First-principles data

MACE-MPA-0 (machine-learned potential) run on HfVW2N2 [Amm2] finished: lowest zone-center optical phonon frequency (negative if imaginary) = -79.40 cm^-1
GGA-PBEsol run on Mg3Zn3S4Te2 [P3m1] finished: lowest zone-center optical phonon frequency (negative if imaginary) = 22.42 cm^-1
MACE-MPA-0 (machine-learned potential) run on Ba4SrO5 [I4/m] finished: lowest zone-center optical phonon frequency (negative if imaginary) = 42.42 cm^-1
PET-OMat-S (machine-learned potential) run on CaTiIrAl [P4/nmm] finished: lowest zone-center optical phonon frequency (negative if imaginary) = -45.39 cm^-1
SevenNet-l3i5 (machine-learned potential) run on FeCo3Zn4 [P4/mmm] finished: lowest zone-center optical phonon frequency (negative if imaginary) = 65.47 cm^-1
r²SCAN run on ZrCdMg2 [P4/mmm] finished: lowest zone-center optical phonon frequency (negative if imaginary) = 117.5 cm^-1
MACE-MPA-0 (machine-learned potential) run on VTaGe [I4/mmm] finished: lowest zone-center optical phonon frequency (negative if imaginary) = 95.30 cm^-1
PET-OMat-S+D3(BJ) (machine-learned potential) run on C14H14N4O6 [P-1], at 6 GPa finished: lowest zone-center optical phonon frequency (negative if imaginary) = 74.64 cm^-1
MACE-MPA-0 (machine-learned potential) run on Ta2Cr [I4/mmm] finished: lowest zone-center optical phonon frequency (negative if imaginary) = 127.9 cm^-1
GAM run on Cu3PS4 [P-43m] finished: lowest zone-center optical phonon frequency (negative if imaginary) = 55.76 cm^-1
PET-OMat-S (machine-learned potential) run on V15Fe [Cmmm] finished: lowest zone-center optical phonon frequency (negative if imaginary) = 96.63 cm^-1
DFT-LDA run on VPd5As [P4/mmm] finished: lowest zone-center optical phonon frequency (negative if imaginary) = 101.7 cm^-1